Within DFT (r2SCAN), the (311) face of La3SiSn (Cmmm, orthorhombic) is found to have a work function of 2.97 eV.